Calculated properties

[PBEsol] Mg3ZnO4 in C2/m, (010) surface, 7.5 Å film: electron affinity = 3.29 eV
[PBE] rhombohedral bismuth iron aluminum oxide Bi2FeAlO6 in R3, No. 146, Pb_Fe defect, 1 in every 4 substituted (remark: not the ground state): net spin moment of the cell = 14 μB, largest spin moment on one atom = 4.028 μB
[PBEsol] tetragonal PbSn4 intermetallic in I-4m2, No. 119, (100) face, 4.7 Å thick: surface energy = 0.42 J/m2
[LDA] hexagonal tantalum niobium nitride Ta2NbN3 in P-62c, No. 190: density of states within about 0.4 eV of the Fermi level = 0.114 states/eV per atom
[r2SCAN] PdTa2S4Se2, As substituting for Se (10-fold site) in a sheet, 25% As (remark: doubtful): work function = 5.21 eV
[PBE+D3] 4H-CdI2, Se_I defect (site 1 of 2), 1 in every 16 substituted: largest spin moment on one atom = 0.394 μB
[PBEsol] Ni2GaSb in Pmn21, (100) surface, 3.7 Å film: mean distance to the nearest neighbour = 2.394 Å, distance between the film's outermost nuclei = 2.995 Å, shortest distance between two atoms = 2.360 Å
[PET-OMat-S (machine-learned potential)] C49 TiSi2 in Cmcm, (001) surface, 7.2 Å film: surface energy = 1.66 J/m2
[PBE] monoclinic Cu2Ag3Al intermetallic in P2/m, No. 10: density of states within about 0.4 eV of the Fermi level = 0.296 states/eV per atom
[PBEsol] tetragonal MnFeNi2 intermetallic in I-4m2, No. 119: density of states within about 0.2 eV of the Fermi level = 0.783 states/eV per atom, mean Fermi velocity = 2.848 10⁵ m/s, spin polarisation near the Fermi level = -28.06 %, largest spin moment on one atom = 3.150 μB
[optB88-vdW] rhombohedral Bi1 Sb1 Sn1 Te4 in R3m, No. 160: computed band gap = 0.26 eV
[PET-OMat-S (machine-learned potential)] trigonal Cd6 S1 Se2 Te3 in P3m1, No. 156, neutral V_Cd defect (site 2 of 6), pure-element reservoirs, 36-atom supercell: defect formation energy = 2.68 eV
[WC] monoclinic Ge2 Ni3 Pd1 Si2 in Pm, No. 6: density of states within about 0.4 eV of the Fermi level = 0.318 states/eV per atom
[PBE] monoclinic indium gallium antimonide InGaSb2 in Cm, No. 8: volume = 26.3 Å³/atom
[PBE+D3(BJ)] WZ AlAs, neutral As_Al defect, 36-atom supercell: computed widest gap near the Fermi level = 0.735 eV, computed gap between filled and empty levels = 0.735 eV; vs observed: undoped AlAs (F-43m): band gap = 2.16 eV (298 K)
[PET-MAD-S 1.6+D3(BJ) (machine-learned potential)] trigonal S1 Se2 Zn3(11-20) slab in P3m1, No. 156, 8.0 Å thick: surface energy = 0.60 J/m2
[LDA] monoclinic Bi1 Br1 Cd1 S2(100) slab in C2/m, No. 12, 13.2 Å thick: computed band gap = 0.71 eV
[LDA] orthorhombic potassium sodium chloride K3Na2Cl5(010) slab in Immm, No. 71, 6.1 Å thick (remark: doubtful: it includes the strain energy of another functional's geometry): surface energy = 0.21 J/m2
[PBE] trigonal Pd1 Pt1 Se2 Te2 in P3m1, No. 156, neutral V_Se defect (next to 3 Pt), pure-element reservoirs, 24-atom supercell (remark: doubtful: it includes the strain energy of another functional's geometry): defect formation energy = 1.52 eV
[PBEsol] hexagonal CoCu intermetallic in P-6m2, No. 187: lowest optical phonon at the zone centre (negative if imaginary) = 125.9 cm⁻¹
[PET-OMat-S+D3(BJ) (machine-learned potential)] ScSbSe2Te in R3m, sheet, 2 layers: cleavage energy = 0.42 J/m2
[PBE] Hf2 S3 Te3, 2D form (remark: doubtful): work function = 4.66 eV
[PBE] rhombohedral Al1 Ga1 N1 P1 in R3m, No. 160, neutral V_Al defect, 28-atom supercell (remark: doubtful): net spin moment of the cell = 0.483 μB, largest spin moment on one atom = 0.073 μB
[PBEsol] CoAu3Cu2Sn6 in P-3m1 (remark: without LO-TO splitting): top optical phonon = 263 cm-1
[PBEsol] monoclinic Ge1 N8 Si4 Sn1 in Pm, No. 6: lattice constant a = 7.895 Å, lattice constant b = 3.019 Å, lattice constant c = 7.924 Å, β of the conventional cell = 119.9 °
[PBEsol] rhombohedral Zr2IrAuSn2 intermetallic in R3m, No. 160: mean electron mass = 0.61 m_e
[MACE-MPA-0+D3(BJ) (machine-learned potential)] trigonal scandium indium gallium oxide Sc2InGaO6(10-10) slab in P-3m1, No. 164, 8.7 Å thick: surface energy = 1.14 J/m2
[PBEsol] Al5P2As3 in I-4m2: energy of formation = -0.48 eV/atom
[r2SCAN] Mo(001) slab, 15.8 Å thick: density of states within about 0.2 eV of the Fermi level = 0.826 states/eV per atom
[MACE-MPA-0+D3(BJ) (machine-learned potential)] Ga2 Se1 Te1, 2D form: highest zone-centre vibration of the computed cell = 270.2 cm⁻¹
[rev-vdW-DF2] monoclinic Ge2 S2 Se1 Sn2 Te1 in Pm, No. 6 (remark: doubtful: the gap is so narrow that the bands may be inverted): mean electron mass = 0.31 m_e
[PBEsol] trigonal CoNiCu intermetallic in P3m1, No. 156: bulk modulus = 209 GPa